Formula	Space group	System	Method	Remark	Result
SrMgYTaO6	F-43m	-	SCAN+rVV10	-	hole eff. mass (directional harmonic avg.) 1.134 m0
trigonal GeSb4S7	P-3m1	+1.5% biaxial strain in the (0001) plane, other dimensions held	EV93	-	hole eff. mass (directional harmonic avg.) 0.561 m0
SiP2O7	P63/m	+1% biaxial strain in the (0001) plane	WC	-	hole eff. mass (directional harmonic avg.) 1.800 m0
CsAlSe2	C2/c	-	SCAN	-	hole eff. mass (directional harmonic avg.) 1.480 m0
H4SnNCl3	R3	on the lattice of H4SnNBr3	PBEsol+D3(BJ)	-	hole eff. mass (directional harmonic avg.) 0.419 m0
monoclinic MgMn2Cl6	C2/m	-	r²SCAN+rVV10	not the ground state; doubtful	hole eff. mass (directional harmonic avg.) 2.701 m0
monoclinic ordered ZnSe0.5Te0.5	Cm	-	revTPSS	-	hole eff. mass (directional harmonic avg.) 0.246 m0
orthorhombic tin(II) oxide	Pmn2_1	+1.8% shear strain between [001] and [010]	r²SCAN+D3(BJ)	-	hole eff. mass (directional harmonic avg.) 0.721 m0; strain energy 0.332 meV per atom; shear stress τ 0.318 GPa
tetragonal potassium pentachlorooxomolybdate(V)	I4mm	-	DFT (PBEsol)	-	hole eff. mass (directional harmonic avg.) 1.974 m0; largest atomic spin magnetic moment 0.810 Bohr magnetons
Na2NiO2	Immm	-1% biaxial strain in the (100) plane	r2SCAN meta-GGA	-	hole eff. mass (directional harmonic avg.) 3.436 m0; strain energy 1.450 meV per atom; mean in-plane stress (negative in compression) -1.958 GPa
trigonal CdAg2C2O6	P-3	-	MGGAC	doubtful	hole eff. mass (directional harmonic avg.) 2.005 m0
monoclinic C3H9ClSi	P2_1/m	-	rVV10	doubtful	hole eff. mass (directional harmonic avg.) 1.885 m0
tetragonal dilithium cyanamide	I4/mmm	+1% biaxial strain in the (001) plane, other dimensions held	optB88-vdW	-	hole eff. mass (directional harmonic avg.) 1.158 m0; strain energy 0.667 meV per atom; mean in-plane stress (negative in compression) 0.885 GPa
orthorhombic RbHg2GaTe4	I222	-	vdW-DF-cx	doubtful	hole eff. mass (directional harmonic avg.) 1.104 m0
CsRb2CdF5	Immm	-	r2SCAN meta-GGA	doubtful	hole eff. mass (directional harmonic avg.) 1.970 m0
KAlSTe	I212121	-	HSE06 hybrid DFT	doubtful	hole eff. mass (directional harmonic avg.) 0.703 m0
GeFBr	C2/m	-	TASK	-	hole eff. mass (directional harmonic avg.) 0.966 m0
monoclinic bismuth tungsten oxide	C2/m	-	r2SCAN meta-GGA	doubtful	hole eff. mass (directional harmonic avg.) 1.976 m0
thortveitite-type dimagnesium diphosphate	-	-	DFT (PBEsol)	-	hole eff. mass (directional harmonic avg.) 2.180 m0; median energy of optical transitions 12.39 eV
rhombohedral silver(I) cyanide	R3m	+1% biaxial strain in the (11-20) plane, other dimensions held	DFT-LDA	doubtful: it relaxed to a cell whose proportions differ from the given one's by over 8%	hole eff. mass (directional harmonic avg.) 1.209 m0; strain energy 2.426 meV per atom; mean in-plane stress (negative in compression) 2.829 GPa
rhombohedral Zn3InAlS6	R3	on the lattice of Zn3InAlSe6	r2SCAN meta-GGA	-	hole eff. mass (directional harmonic avg.) 0.994 m0
cubic stannic sulfide	Fd-3m	at 3 GPa	GLLB-SC	-	hole eff. mass (directional harmonic avg.) 0.817 m0
P3Cl14Br	I4/m	-	DFT (PBEsol)	doubtful	hole eff. mass (directional harmonic avg.) 2.772 m0
Ba4Ca2SnGeTe8	C2/m	+1.5% shear strain between [001] and [010]	DFT (PBEsol)	doubtful	hole eff. mass (directional harmonic avg.) 0.959 m0
trigonal ordered Ga0.5Al0.5P	P3m1	-	r²SCAN+SOC	-	hole eff. mass (directional harmonic avg.) 0.396 m0
tetragonal SrCuSF	P4/nmm	-	r2SCAN meta-GGA	doubtful	hole eff. mass (directional harmonic avg.) 1.028 m0
monoclinic C10H24P2O4	C2/m	+1% uniaxial strain along [001]	rVV10	doubtful	hole eff. mass (directional harmonic avg.) 3.180 m0
InGaMgO4	R3m	+1.6% biaxial strain in the (0001) plane, other dimensions held	optB88-vdW	doubtful	hole eff. mass (directional harmonic avg.) 3.047 m0
monoclinic ordered SnSe0.5Te0.5	Cm	on the lattice of Pb2SeTe	DFT-LDA	doubtful: the gap is so narrow that the bands may be inverted	hole eff. mass (directional harmonic avg.) 0.140 m0
tetragonal KAlSiO4	I-4	-1.5% biaxial strain in the (001) plane, other dimensions held	DFT (PBEsol)	-	hole eff. mass (directional harmonic avg.) 2.635 m0; median energy of optical transitions 12.47 eV; strain energy 3.359 meV per atom; mean in-plane stress (negative in compression) -2.104 GPa
Li4CdN2	C2/m	+2.4% biaxial strain in the (0001) plane, other dimensions held	r²SCAN+D4	-	hole eff. mass (directional harmonic avg.) 1.196 m0; median energy of optical transitions 4.081 eV; strain energy 5.740 meV per atom; mean in-plane stress (negative in compression) 3.377 GPa
orthorhombic ordered Ba0.75Sr0.25O	Amm2	-	DFT (PBEsol)	-	hole eff. mass (directional harmonic avg.) 1.924 m0